{"formula": "KAgSe", "sg": "P4/nmm, #129", "xc": "MACE-MPA-0+D3(BJ) (machine-learned potential)", "formation energy [eV/atom]": -0.71}
{"formula": "ZrIBr2", "sg": "Ama2, #40", "case": "Cl incorporated on the I sublattice, 1/8 substitution", "xc": "HSE06+D3(BJ)", "remark": "doubtful: the cells may differ in a second way, such as a distortion that only some of them made, so their differences needn't come from the stated change", "average DOS within approximately ±0.4 eV of the Fermi level [states/eV per atom]": 0.044}
{"formula": "(001) HfZrCu3 surface", "sg": "Cmcm, #63", "case": "film 8.4 angstroms in thickness", "xc": "r²SCAN+SOC", "E_surf [J/m^2]": 1.99}
{"formula": "Ti6Rh7Al16", "sg": "Fm-3m", "xc": "HSE03", "average DOS within approximately ±0.4 eV of the Fermi level [states/eV per atom]": 0.448}
{"formula": "Al5AsTe4", "sg": "Immm, #71", "xc": "HSE06", "calculated bandgap energy [eV]": 0.00}
{"formula": "HfZrTiN3", "sg": "P-6m2, #187", "xc": "HSE12s", "average DOS within approximately ±0.4 eV of the Fermi level [states/eV per atom]": 0.225}
{"formula": "ordered Zn0.375Hg0.625Se0.5Te0.5", "sg": "Cm, #8", "xc": "PBEsol+D3(BJ)", "remark": "doubtful: it includes the strain energy of another functional's geometry", "alloy formation enthalpy from the P3m1 parent compounds Zn2SeTe and Hg2SeTe [meV/atom]": 7.560}
{"formula": "Mg3MoN3", "sg": "Cmcm", "case": "(001) surface, 4.4 Å film", "xc": "r2SCAN", "mean NN distance [Å]": 2.000, "z_max − z_min of the slab's atomic positions [Å]": 2.491, "shortest interatomic distance d_min [Å]": 1.915}
{"formula": "SrAgCuGe2", "sg": "F222, #22", "xc": "r2SCAN", "incompressibility [GPa]": 75}
{"formula": "ScNiSi3", "sg": "Cmmm, #65", "xc": "BEEF-vdW", "average DOS within approximately ±0.2 eV of the Fermi level [states/eV per atom]": 0.268}
{"formula": "(100) PrTiGe surface", "sg": "P4/nmm, #129", "case": "film 4.0 angstroms in thickness", "xc": "PBEsol+U", "E_vac − EF [eV]": 3.03}
{"formula": "ordered Cd0.25Mg0.5Zn0.25S", "sg": "C2, #5", "xc": "r2SCAN", "electron effective mass m* [mₑ]": 0.24}
{"formula": "Sc3As2S", "sg": "C2/c", "xc": "vdW-DF-cx", "average DOS within approximately ±0.4 eV of the Fermi level [states/eV per atom]": 0.331}
{"formula": "ScHfRuCo", "sg": "P4mm, #99", "case": "Zr incorporated on the Hf sublattice, 1/8 substitution", "xc": "r2SCAN", "average DOS within approximately ±0.4 eV of the Fermi level [states/eV per atom]": 0.360, "spin polarisation of the electronic states near the Fermi level [%]": 26.72, "largest atomic spin magnetic moment [Bohr magnetons]": 1.162}
{"formula": "VCr", "sg": "Fd-3m", "case": "(111) surface, 10.0 Å film", "xc": "PBEsol", "E_surf [J/m^2]": 3.58}
{"formula": "Pt5Cu3", "sg": "R-3m, #166", "case": "neutral Pt vacancy (site 1 of 3), 32-atom host supercell", "xc": "HISS", "average DOS within approximately ±0.4 eV of the Fermi level [states/eV per atom]": 0.440}
{"formula": "EuI2", "sg": "P21/c", "xc": "HSE06", "calculated max. energy gap near EF [eV]": 3.093, "calculated highest occupied to lowest unoccupied eigenvalue gap [eV]": 3.093, "largest atomic spin magnetic moment [Bohr magnetons]": 6.739}
{"formula": "PtAl5", "sg": "I4/mcm", "case": "Ir substituting for Pt, 1 in 4", "xc": "r2SCAN", "energy of substitution [eV]": -0.29}
{"formula": "ordered Hf0.5Ti0.5O2", "sg": "Pnc2, #30", "case": "neutral Hf-on-Ti antisite defect, 24-atom supercell, referenced to the pure elements", "xc": "LDA", "remark": "doubtful: it includes the strain energy of another functional's geometry", "ΔEf [eV]": -1.42}
{"formula": "ordered Cd0.25Zn0.75Se0.75Te0.25", "sg": "R3m, #160", "case": "neutral Zn-on-Te antisite defect, 32-atom supercell, referenced to the pure elements", "xc": "MACE-MPA-0+D3(BJ) (machine-learned potential)", "ΔEf [eV]": 2.61}
{"formula": "L12 FePd3", "case": "Mo incorporated on the Fe sublattice, 1/8 substitution", "xc": "PET-OMat-S (machine-learned potential)", "energy of substitution [eV]": 0.28}
{"formula": "(110) SnSeTe surface", "sg": "Pnma, #62", "case": "film 7.8 angstroms in thickness", "xc": "vdW-DF3-opt2", "average DOS within approximately ±0.2 eV of the Fermi level [states/eV per atom]": 0.402}
{"formula": "Ag2CuSiS4", "sg": "I-4, #82", "case": "neutral Ag vacancy (site 1 of 2), 32-atom supercell, referenced to the pure elements", "xc": "rMS-RPBEl", "remark": "doubtful: it includes the strain energy of another functional's geometry", "ΔEf [eV]": 0.65}
{"formula": "cubic perovskite BaNbO3", "sg": "Pm-3m, #221", "case": "Rb incorporated on the Ba sublattice, 1/8 substitution", "xc": "SevenNet-0 (machine-learned potential)", "energy of substitution [eV]": 1.57}
{"formula": "Y6FeIn2", "sg": "P-62m, #189", "case": "Ga incorporated on the In sublattice, 1/6 substitution", "xc": "r²SCAN+rVV10", "energy of substitution [eV]": 0.06}
{"formula": "Mo3VS5Se3", "sg": "Pm", "case": "neutral V-on-Se antisite (site 2 of 3), 24-atom cell", "xc": "r2SCAN", "remark": "doubtful", "average DOS within approximately ±0.4 eV of the Fermi level [states/eV per atom]": 0.172, "spin polarisation of the electronic states near the Fermi level [%]": -5.92, "net magnetic moment of the simulation cell (spin only) [Bohr magnetons]": 0.924, "largest atomic spin magnetic moment [Bohr magnetons]": 1.781}
{"formula": "CdZn5Se3Te3", "sg": "Cm, #8", "case": "P incorporated on the Se sublattice (site 2 of 3), 1/9 substitution", "xc": "PBEsol", "calculated max. energy gap near EF [eV]": 0.968, "calculated highest occupied to lowest unoccupied eigenvalue gap [eV]": 0.000}
{"formula": "TaW2MoAs6", "sg": "Cm, #8", "case": "neutral W-on-As antisite defect (next to 1 Mo and 3 W), 30-atom host supercell", "xc": "HISS", "average DOS within approximately ±0.4 eV of the Fermi level [states/eV per atom]": 0.268}
{"formula": "(100) Ti5Te surface", "sg": "Cmmm, #65", "case": "film 8.1 angstroms in thickness", "xc": "r²SCAN+SOC", "average DOS within approximately ±0.2 eV of the Fermi level [states/eV per atom]": 1.393}
{"formula": "Cs4HBr3", "sg": "Cmmm, #65", "case": "neutral Br vacancy (site 1 of 2), 32-atom supercell, referenced to the pure elements", "xc": "r2SCAN", "ΔEf [eV]": 4.40}
{"formula": "La2LuScO6", "sg": "P-6m2", "xc": "PBEsol", "Debye characteristic temperature from elastic data [K]": 412.2}
{"formula": "MgLa2N2", "sg": "I4/mmm, #139", "xc": "PBEsol", "formation energy [eV/atom]": -1.08}